PBE predicts that the (001) surface of InTe (Fm-3m) (15.7 Å film) has an average nearest-neighbor distance of 3.103 angstrom, a film thickness measured between the outermost atomic centers of 13.13 angstrom and a closest atom–atom distance of 3.052 angstrom.